Calculated properties

## Pd1 Ru1 Ti4 (space group #123), ε_biax = -3% in the (001) plane
PET-MAD-S 1.6 (machine-learned potential) results
remark: without LO-TO splitting
highest zone-center phonon frequency: 319 cm⁻¹